DFT results

Compound, Symmetry, Method, Remark, "Energy of dissociatively adsorbed CH4 with adjacent fragments, using the r²SCAN functional [eV]"
Chevrel-phase SmMo6S8 (11-20), -, r2SCAN meta-GGA, "on (11−20), C next to Mo, H to S", 1.01
Ti3Ga3Al2 (112), Pmmm, r2SCAN meta-GGA, "on (112), C next to Ti, H to Al and Ti", -0.27